DFT results

When a two-dimensional structure of CoSBr [Pmmn] (1 layer) is calculated with PET-OMat-S (machine-learned potential) (remark: doubtful: it includes the strain energy of another functional's geometry), the heat of formation is -0.48 eV per atom.